Computed values

* amorphous InGaZnO4 with a low mass density of 5.24 g cm⁻³, O atom (bonded to 4 In at 2.06 to 2.64 Å), pristine structure from quench run 3: r2SCAN meta-GGA (remark: such values missed their lab check; a learned potential made the glass) quadrupole coupling C_Q of ¹⁷O 2.58 MHz, field-gradient asymmetry η 0.84